compound, space group, system, theory, remark, result
β′-ZnAg, Pm-3m, r2SCAN structure, r2SCAN with spin–orbit coupling + Boltzmann transport with a constant relaxation time, the same calculation in r2SCAN missed its lab check on Hall coefficients for a constant mean free path; the mean Hall coefficient's sign depends on the scattering that is assumed, "295 K ordinary Hall coeff. (low field, − for electrons, + for holes) 0.034 ×10⁻¹⁰ m³/C"
fcc Ir, Fm-3m, -, r2SCAN + Boltzmann transport with electron-phonon scattering, this method missed its lab check on Hall coefficients for a constant mean free path, "295 K ordinary Hall coeff. (low field, − for electrons, + for holes) 0.447 ×10⁻¹⁰ m³/C; lattice-scattering-limited Hall mobility at 295 K 9.6 cm2/V·s"
InNb2C MAX phase, P63/mmc, r2SCAN structure, PBEsol + Boltzmann transport with a constant mean free path, the same calculation in r2SCAN missed its lab check, "low-field ordinary Hall constant at 295 K for a field applied along the a direction (positive if hole-like) -1.81 ×10⁻¹⁰ m³/C; ordinary Hall coefficient R0 in the low-field limit (T = 295 K, H ∥ c, negative for electrons) -0.494 ×10⁻¹⁰ m³/C; orientationally averaged weak-field ordinary Hall coefficient at 295 K -1.37 ×10⁻¹⁰ m³/C"
FeSi-type GaPt, -, r2SCAN structure, HSE06 + Boltzmann transport with a constant relaxation time, the same calculation in r2SCAN missed its lab check on Hall coefficients for a constant mean free path, "295 K ordinary Hall coeff. (low field, − for electrons, + for holes) 7.00 ×10⁻¹⁰ m³/C"